DFT results

[r²SCAN+rVV10] Ag5Mg5Sb (space group P3m1, No. 156): volume = 19.3 A^3/atom